Task: estimate the SCAN result for rock-salt HfN (Fm-3m, #225) (+3.6% (111) biaxial strain).
Answer: average DOS within approximately ±0.2 eV of the Fermi level 0.297 states/eV per atom and mean magnitude of the group velocity on the Fermi surface 10.94 10⁵ m/s

Q: What does PET-MAD-S 1.6 (machine-learned potential) give for double perovskite LiSr2ReO6 (Fm-3m, #225) (+1% [111] uniaxial strain)?
A: The average volume per atom is 12.1 Å^3/atom.

Q: What does HSE06@PBE give for W4S7Se (P3m1, #156) (pressurized to 2 GPa)?
A: The theoretical minimum direct band gap is 1.982 eV.

Q: What does SevenNet-0 (machine-learned potential) give for Sr2HfNbO6 (P4/mmm, #123)?
A: The frequency of the lowest Γ-point optical mode (negative values denote imaginary frequencies) is -117.0 cm-1.